Calculated properties

- AlV4 (I4/mmm): r2SCAN ΔHf -0.16 eV atom⁻¹
- rhombohedral CuO2Sc: r²SCANh ΔHf -2.64 eV atom⁻¹
- TaTeSe (P63mc): rev-vdW-DF2 ΔHf -0.55 eV atom⁻¹
- F2ORbSc (I4/mmm): PBE ΔHf -3.29 eV atom⁻¹